Formula & Space group & Functional & Drude plasma frequency [eV] & Square root of the mean-square Fermi velocity [×10⁵ m/s] & Product of resistivity and mean free path [×10⁻¹⁶ Ω m²] & ω$_p$,min [eV] & Plasma frequency along the direction where it is highest [eV] & ρ × λ (best axis) [×10⁻¹⁶ Ω m²] \\
\hline
LaMnAuGe2 & I-4m2 & DFT (r2SCAN) & 3.43 & 5.12 & 23.9 & 3.42 & 3.43 & 20.5 \\
BaCa2Ag3 & P4/mmm & DFT (r2SCAN) & 4.32 & 5.30 & 15.2 & 4.29 & 4.38 & 15.2 \\
Ni$_2$CaSb$_2$ & P4/nmm & DFT (r2SCAN) & 4.22 & 4.86 & 14.3 & 3.29 & 4.61 & 12.1 \\
ScV2Pt9 & P4/mmm & DFT (r2SCAN) & 3.38 & 2.68 & 13.8 & 2.96 & 3.57 & 12.3 \\
Sc$_{4}$Ru$_{2}$PdIn & R$\bar{3}$m, #166 & DFT (r2SCAN) & 3.76 & 5.20 & 19.7 & 3.58 & 3.84 & 18.9 \\
PdAuIn4 & P4/mmm & DFT (r2SCAN) & 7.42 & 12.2 & 11.2 & 7.12 & 7.56 & 10.7 \\
NbTi$_3$S$_6$ & R$\bar{3}$ & DFT (r2SCAN) & 1.76 & 2.15 & 37.4 & 1.02 & 2.03 & 29.2 \\
Nb3Ag & Cmmm & DFT (r2SCAN) & 5.62 & 5.75 & 9.68 & 4.16 & 6.48 & 6.74 \\
FeSrGe$_2$ & P2$_1$/m & DFT (r2SCAN) & 2.43 & 3.21 & 28.6 & 1.33 & 3.68 & 13.0 \\
BaLa2Ru & R3m & DFT (r2SCAN) & 1.46 & 2.80 & 70.2 & 1.45 & 1.48 & 67.5 \\
Ni6PtSb & P-6m2 & DFT (r2SCAN) & 3.66 & 2.14 & 10.3 & 3.42 & 4.10 & 8.50 \\
La3YMg & C2/m & DFT (r2SCAN) & 2.10 & 2.62 & 31.3 & 1.73 & 2.58 & 22.9 \\